[PBEsol] VSnSe3S, sheet: vacuum work function = 5.41 eV
[PET-MAD-S 1.6 (machine-learned potential)] Ir3Te5Se (space group Cm, monoclinic), (010) in-plane biaxial strain of +1.6%, no out-of-plane cell relaxation: strain-induced change in total energy = 7.309 meV atom⁻¹, mean in-plane stress σ_∥ (positive = tensile) = 3.035 GPa
[r²SCAN] BaSrZr2O6 (space group Pmm2, orthorhombic), biaxial ε_∥ = +0.75%, (001) plane: longest O bond length in the first coordination shell = 2.132 Å, strain component in the direction normal to (001) = -0.416 %
[LDA] PrMn3C2 (space group P6/mmm): calculated bandgap energy = 0.00 eV